{"formula": "Al2NP", "sg": "P3m1", "xc": "PBE", "lattice constant a [Å]": 3.493, "lattice constant c [Å]": 5.800, "density [g/cm³]": 2.682, "mean distance to the nearest neighbour [Å]": 2.041, "shortest distance between two atoms [Å]": 1.914}
{"formula": "HfNbB4", "sg": "Immm", "xc": "PBEsol", "density of states within about 0.4 eV of the Fermi level [states/eV per atom]": 0.240, "Drude plasma energy (mean over directions) [eV]": 6.639, "resistivity times mean free path, ρλ (mean over directions) [10⁻¹⁶ Ω m²]": 9.578, "energy of mixing from HfB2 and NbB2 in the P6/mmm structure [meV/atom]": -1.872}
{"formula": "tetragonal IrCaSi3", "sg": "I4mm, no. 107", "case": "substitutional indium impurity at the silicon site (In(Si)) (5-fold site), 1 in 15", "xc": "PBE", "lattice constant a [Å]": 4.264, "lattice constant c [Å]": 9.955, "mean distance from the doped site to its 5 nearest neighbours [Å]": 2.785, "change in volume per atom [%]": 2.844}
{"formula": "NaCl-type CsF", "measured": "band gap = 9.9 eV (rocksalt)", "xc": "PBEsol", "calculated band gap [eV]": 5.36}